Simulation summary

bulk tetragonal (P4mm) PbTiO3, at -3% biaxial strain in its (001) plane
functional: r²SCAN+rVV10
remark: not checked against measurements
spontaneous polarization normal to (001): 117.7 μC/cm²